Computed values

formula, symmetry, case, method, remark, result, measured
Pb2MgSe2Te, "P-3m1, no. 164", -, DFT (LDA), -, theoretical energy band gap 0.35 eV, -
MgPb3, "Pm-3m, no. 221", -, DFT-PBE, without LO-TO splitting, highest-frequency Γ mode without LO–TO splitting 109 cm⁻¹, -
omega-phase Ti, -, at a pressure of 2 GPa, DFT-PBE, -, Fermi-surface average of v_F 2.262 10⁵ m/s, -
Zr3Si3N8, "P-6, no. 174", under biaxial strain of -1.6% in the (0001) plane, DFT-PBE, -, cell length a 8.264 angstrom; c-axis length 3.200 angstrom; crystal density 4.124 g cm⁻³; mean distance to the closest neighbouring atom 1.836 angstrom; shortest Zr–X distance (X in the first shell) 2.005 angstrom; distance from zirconium to the furthest atom in its first coordination sphere 2.116 angstrom, -
YScIn2N4, "P-1, no. 2", -, DFT-PBE, -, crystal density 6.637 g cm⁻³; mean distance to the closest neighbouring atom 2.304 angstrom; cell length a 5.799 angstrom; lattice parameter b 6.646 angstrom; c-axis length 6.649 angstrom, -
In6PAs5, "P3m1, no. 156", -, SevenNet-l3i5 (machine-learned potential), -, B_0 50 GPa, -
Sr4La2Mn6O13, "Fmmm, no. 69", -, DFT (r2SCAN), -, magnetization M 0.40 μB per atom, -
TaMoS4, "Cm, no. 8", under biaxial strain of -1.5% in the (100) plane, PBE+D3(BJ), -, cell length a 11.96 angstrom; lattice parameter b 3.185 angstrom; c-axis length 5.526 angstrom; crystal density 6.470 g cm⁻³; mean distance to the closest neighbouring atom 2.412 angstrom; shortest Mo–X distance (X in the first shell) 2.406 angstrom, -
ZrPtS2Se2, -, "two-dimensional (2D) nanosheet, ε_biax = -0.75% in plane", GLLB-SC, -, theoretical energy band gap 1.07 eV, -
Ag, "Im-3m, no. 229", -, optB88-vdW, -, Fermi-surface average of v_F 14.03 10⁵ m/s; single-crystal elastic constant C11 81.15 GPa; single-crystal elastic constant C12 88.81 GPa; single-crystal elastic constant C44 52.99 GPa, -
Ge3C, "P3m1, no. 156", -, DFT (LDA), -, density of states within about 0.2 eV of the Fermi energy 0.218 states/eV per atom; Fermi-surface average of v_F 4.665 10⁵ m/s, -
hcp Ru, -, -, DFT-PBEsol, -, minimum optical phonon frequency ω_min at the Γ point (imaginary modes negative) 204.7 cm⁻¹, -
GaHf2NbO8, "I-4, no. 82", -, DFT-PBEsol, doubtful, hole conductivity effective mass (directional harmonic mean) 1.274 m0, -
NaAuBr2, "R-3m, no. 166", at a pressure of 2 GPa, GLLB-SC, -, CBM effective mass 0.29 m0, -
Ge2HfZrO6, "P4mm, no. 99", -, DFT-PBEsol, -, E_f -2.38 eV/atom, -
BiNbO4, "Cmmm, no. 65", -, WC, -, theoretical energy band gap 1.33 eV, BiNbO4 (phase not stated): band gap 3.5 eV